Simulation summary

| Compound | Space group | Case | Theory | Remark | Result |
|---|---|---|---|---|---|
| Sn2GeSi3C2 | Pmm2, #25 | - | MACE-MPA-0 (machine-learned potential) | doubtful: it relaxed to a cell whose proportions differ from the given one's by over 8% | volume 18 Å³ per atom |
| Au2CuSn | R3m | Zn substituting for Au (11-fold site), 3.85% Zn | DFT-PBEsol | doubtful | density of states within about 0.4 eV of the Fermi level 0.294 states/eV per atom |